First-principles data

Compound; Space group; Case; Method; Remark; Result
Hf3Cu4Si2(10-10) slab; P-62m; film 16.2 angstroms in thickness; r2SCAN+SOC; -; near-Fermi-level density of states (DOS, window half-width ≈ 0.2 eV) 0.451 states/eV per atom
Sc3AsS2(10-10) slab; P-3m1; film 6.4 angstroms in thickness; LDA; -; near-Fermi-level density of states (DOS, window half-width ≈ 0.2 eV) 0.620 states/eV per atom
TaW2MoP4; P-6m2; -; SOGGA; -; near-Fermi-level density of states (DOS, window half-width ≈ 0.2 eV) 0.414 states/eV per atom
Mn2Fe3(100) slab; C2/m; film 5.7 angstroms in thickness; PBEsol; doubtful; near-Fermi-level density of states (DOS, window half-width ≈ 0.2 eV) 1.238 states/eV per atom
Hf5MnFe4(110) slab; P4/mmm; film 8.8 angstroms in thickness; HSE06; -; "near-Fermi-level density of states (DOS, window half-width ≈ 0.2 eV) 0.398 states/eV per atom; spin polarization near the Fermi level -0.32 %; max. atomic spin moment m_s 3.901 Bohr magnetons"
Sr3Zn2Sn4; -; (110)-oriented film, slab thickness of about 9 Å, indexed in the ordered cell, Sn atoms nearest the surface replaced with Si; PBEsol; -; near-Fermi-level density of states (DOS, window half-width ≈ 0.2 eV) 0.406 states/eV per atom
La5SiTe4(110) slab; I4/m; film 14.2 angstroms in thickness; r2SCAN; -; near-Fermi-level density of states (DOS, window half-width ≈ 0.2 eV) 0.567 states/eV per atom
Ca2AlF8(100) slab; C2/m; film 13.1 angstroms in thickness; r2SCAN+D3(BJ)-ATM; -; near-Fermi-level density of states (DOS, window half-width ≈ 0.2 eV) 0.996 states/eV per atom
In2AlTe4(101) slab; I-42m; film 17.0 angstroms in thickness; TM; -; near-Fermi-level density of states (DOS, window half-width ≈ 0.2 eV) 0.318 states/eV per atom
La2HfZrPt2(001) slab; Ibam; film 7.0 angstroms in thickness; optB88-vdW; -; near-Fermi-level density of states (DOS, window half-width ≈ 0.2 eV) 1.209 states/eV per atom
Ta3MoSi2(110) slab; Fmm2; film 6.5 angstroms in thickness; HSE06; -; near-Fermi-level density of states (DOS, window half-width ≈ 0.2 eV) 0.408 states/eV per atom
Sc2ZnAl3(10-10) slab; P63/mmc; film 13.8 angstroms in thickness; r2SCAN; -; near-Fermi-level density of states (DOS, window half-width ≈ 0.2 eV) 0.727 states/eV per atom
MgSc4PtCu2(10-10) slab; R-3m; film 4.0 angstroms in thickness; PBEsol; -; near-Fermi-level density of states (DOS, window half-width ≈ 0.2 eV) 1.249 states/eV per atom
Ca3Mg2Al7; C2/m; (100) surface, 13.8 Å film; HSE03; -; near-Fermi-level density of states (DOS, window half-width ≈ 0.2 eV) 0.377 states/eV per atom
Sc5Sb4Te; I4/m; (001) surface, 8.7 Å film; HSE06; -; near-Fermi-level density of states (DOS, window half-width ≈ 0.2 eV) 0.214 states/eV per atom
B19 TiAu(100) slab; -; film 4.6 angstroms in thickness; HSE06; -; "near-Fermi-level density of states (DOS, window half-width ≈ 0.2 eV) 0.659 states/eV per atom; spin polarization near the Fermi level 40.79 %; max. atomic spin moment m_s 1.418 Bohr magnetons"
Hf2TiTe6; R-3; 2D sheet, 2 layers thick; HSE06+D3(BJ); doubtful: the k-mesh, or the interpolation on it, may be too coarse; near-Fermi-level density of states (DOS, window half-width ≈ 0.2 eV) 0.203 states/eV per atom
TiRh8; -; (110) film, about 11 Å thick ({100} on the underlying cubic axes), with Pt for the outermost Rh; r2SCAN; -; near-Fermi-level density of states (DOS, window half-width ≈ 0.2 eV) 0.988 states/eV per atom
HfFeGe; I4/mmm; -; OFR2; -; "near-Fermi-level density of states (DOS, window half-width ≈ 0.2 eV) 0.490 states/eV per atom; spin polarization near the Fermi level 8.79 %; max. atomic spin moment m_s 1.795 Bohr magnetons"
BaCu2Al; R-3m; (10-10) surface, 6.2 Å film; HSE06; -; near-Fermi-level density of states (DOS, window half-width ≈ 0.2 eV) 0.363 states/eV per atom
MgAgCu2(100) slab; I4/mmm; film 9.6 angstroms in thickness; LDA; -; near-Fermi-level density of states (DOS, window half-width ≈ 0.2 eV) 0.422 states/eV per atom
Ti2WCu; P4/mmm; -; HSE06; -; "near-Fermi-level density of states (DOS, window half-width ≈ 0.2 eV) 0.756 states/eV per atom; Fermi velocity averaged over the Fermi surface 4.298 10⁵ m/s"
CrFe5Ni6(100) slab; C2/m; film 12.1 angstroms in thickness; PBEsol; doubtful; "near-Fermi-level density of states (DOS, window half-width ≈ 0.2 eV) 0.944 states/eV per atom; spin polarization near the Fermi level -30.65 %; max. atomic spin moment m_s 2.706 Bohr magnetons"
YNi2Ge; P63/mmc; -; PBEsol; -; "near-Fermi-level density of states (DOS, window half-width ≈ 0.2 eV) 0.640 states/eV per atom; shear modulus (VRH average) 50.89 GPa; VRH-averaged elastic modulus E 131.3 GPa; C11 242.4 GPa; C12 105.8 GPa; C13 65.17 GPa"